HSE06 on r2SCAN geometries run on a-InGaZnO4 at a low density of 5.24 g/cm³, Zn atom (bonded to 4 O; 3.29 Å from the defect) at interstitial H (charge -1; as H on metal; nearest metals Ga at 1.6 Å, Zn at 3.1 Å, Zn at 3.2 Å, Ga at 3.2 Å and Zn at 3.3 Å) (remark: such values missed their lab check; a learned potential made the glass; usually not the lowest form at this charge) finished: ⁶⁷Zn NQCC (C_Q) = -19.9 MHz